DFT results

| compound | space group | case | theory | remark | result |
|---|---|---|---|---|---|
| YCu₂Ge₂ | I4/mmm | (101) face, Cu termination above Ge and, on the other side, Y termination above Cu | DFT (r2SCAN) | - | mean E_surf 1.49 J m-2; half the trace of the mean surface stress tensor (tensile positive) 0.8 N/m |
| Y4Hf3O12 | P-1 | Dy on Y's site, site 2i at 0.19 0.39 0.68, in the growth that favours it most | r²SCAN with HSE06 band edges | further charges may be stable | formation energy at the VBM for charge state 0 0.12 eV |
| Mn₃As | Cmcm | neutral As vacancy, As-rich | DFT (r2SCAN) | - | ΔEf without atomic relaxation 3.25 eV; change in total magnetic moment 2.2 Bohr magnetons |
| topaz-type Al₂GeO₄F₂ | - | H in an interstitial position | r²SCAN with HSE06 band edges | - | transition level ε(1+/1-) measured from the VBM 4.92 eV; transition level ε(1+/1-) measured down from the CBM 1.55 eV |
| K₃HSe₂O₈ | C2/c | (20-1) face, half a plane of H termination above O, from the bulk band edges | hybrid DFT (HSE06) | - | electron affinity χ 2.44 eV |
| LiFe2F6 | P42nm | (110) surface, ending in 3 F over Li2Fe4F6, from the bulk band edges | r²SCAN+U | - | VBM depth below vacuum 6.06 eV |
| BaSr₃O₄ | Cmmm | N dopant on an O site, site 4i at 0 0.26 0 | hybrid DFT (HSE06) | - | transition level ε(1+/0) measured from the VBM 0.86 eV; transition level ε(1+/0) measured down from the CBM 3.31 eV; transition level ε(0/1-) measured from the VBM 2.36 eV; transition level ε(0/1-) measured down from the CBM 1.81 eV |
| CaGa₂Se₄ | I422 | Se self-interstitial | r²SCAN+rVV10 with HSE06 band edges | - | transition level ε(1-/2-) measured from the VBM 2.48 eV; transition level ε(1-/2-) measured down from the CBM 0.15 eV |
| ZnO | - | S dopant on an O site | hybrid DFT (HSE06) | the host may rearrange around S_O(+2); shallow levels aren't counted | highest stable q 2 e |
| CaBi₂O₄ | C2/m | (20-1) face, BiO termination above O | DFT (r2SCAN) | - | tensile surface stress τ averaged over in-plane directions -0.8 N/m |
| Na₂Ga₂GeO₆ | C2/m | Ga antisite on the Ge site, in the growth that favours it most | r²SCAN with HSE06 band edges | further charges may be stable | formation energy at the VBM for charge state 0 1.62 eV; formation energy at the VBM for charge state -1 3.08 eV |
| Sc₂GeTe₄ | C2/m | Te vacancy, site 4i at 0.12 0 0.46 | hybrid DFT (HSE06) | further charges may be stable | transition level ε(2+/1+) measured from the VBM 0.80 eV; transition level ε(2+/1+) measured down from the CBM 0.00 eV; transition level ε(1+/0) measured from the VBM 0.80 eV; transition level ε(1+/0) measured down from the CBM 0.00 eV |
| ScI₃ | R-3 | Se dopant on an I site | r²SCAN+rVV10 with HSE06 band edges | - | no. of unpaired e⁻ (charge +1) 0.00; no. of unpaired e⁻ (charge 0) 1; no. of unpaired e⁻ (charge -1) 0.00 |
| GaNb4S8 | F-43m | - | DFT (r2SCAN) | - | formation enthalpy -1.20 eV atom⁻¹ |
| Ba₄Sr₈Ca | R-3m | (10-113) face, Ba₄Sr₈Ca termination above Ba₄Sr₈Ca | DFT (r2SCAN) | - | displacement of surface calcium atoms away from the middle of the slab -0.54 Å |
| Cd₂SiAs₄ | Pnma | S dopant on an As site, site 4c at 0.1 0.25 0.96, in the growth that favours it most | r²SCAN with HSE06 band edges | further charges may be stable | formation energy at the VBM for charge state +1 0.60 eV; formation energy at the VBM for charge state 0 1.35 eV |
| cubic Y2O3 | Ia-3 | interstitial Ag | r²SCAN with HSE06 band edges | - | no. of unpaired e⁻ (charge +3) 2; no. of unpaired e⁻ (charge +2) 1; no. of unpaired e⁻ (charge +1) 0.00; no. of unpaired e⁻ (charge 0) 1; no. of unpaired e⁻ (charge -1) 0.00 |
| InGaZnO₄ | P2/m | Si dopant on a Ga site neighboring an O vacancy, an ordered alloy | PBE0 | - | binding energy of the complex (isolated defects minus complex) for (Si_Ga–V_O)••• formed from Si_Ga• + V_O•• -0.23 eV; binding energy of the complex (isolated defects minus complex) for (Si_Ga–V_O)• formed from Si_Ga• + V_O× 0.32 eV |
| Ti₂VIr | Ama2 | (011) face, half a plane of Ti termination above TiVIr and, on the other side, half a plane of Ti termination above Ti₂Ir | DFT (r2SCAN) | - | mean E_surf 2.55 J m-2; half the trace of the mean surface stress tensor (tensile positive) 1.3 N/m |
| Ge(SeO₃)₂ | P2₁/c | As dopant on a Ge site | r²SCAN with HSE06 band edges | - | zero-phonon line energy E_ZPL for capture of a hole by the defect with charge -1 3.43 eV; reorganization energy for hole capture by the q = -1 defect 1.17 eV; average vibrational quantum for hole capture by a center of charge -1 64 meV; lower-bound Huang-Rhys factor for capture of a hole by the defect with charge -1 18.3; classical energy barrier for hole capture by multiphonon emission at charge -1 1.08 eV; PL peak position for radiative hole capture by the -1 charge state 2.25 eV |
| sulvanite Cu₃NbTe₄ | - | Te self-interstitial | r²SCAN+rVV10 with HSE06 band edges | further charges may be stable | no. of unpaired e⁻ (charge +1) 1; no. of unpaired e⁻ (charge 0) 0.00; no. of unpaired e⁻ (charge -1) 1 |
| high-pressure clinoenstatite (MgSiO₃) | C2/c | Si self-interstitial | r²SCAN with HSE06 band edges | - | transition level ε(0/1-) measured from the VBM 5.05 eV; transition level ε(0/1-) measured down from the CBM 1.58 eV; transition level ε(1-/2-) measured from the VBM 6.01 eV; transition level ε(1-/2-) measured down from the CBM 0.63 eV |
| tetragonal WSi₂ | - | Si diffusing interstitially, path: the easiest | r²SCAN on a learned potential's paths | - | diffusion barrier 0.41 eV |
| La₃TiSb₅ | P6₃/mcm | (0001) face, half a plane of TiSb₂ termination above La₃Sb₃ | r²SCAN+rVV10 | - | tensile surface stress τ averaged over in-plane directions 0.1 N/m |